DFT results

Task: estimate the r2SCAN result for LaLuIr4B4N2 (space group Cmmm).
Answer: mean distance from Lu to its 4 nearest neighbours 2.722 Å